Computed values

- Sn-doped polar HfO2 with a 3-fold coordinated vacancy next to two Sn atoms at Δμ(O) = −3 eV: VASP (PBEsol, Makov-Payne) thermal ionisation energy of the first trapped electron 2.64 eV, optical trap depth of the first electron 3.83 eV, BE 0.423 eV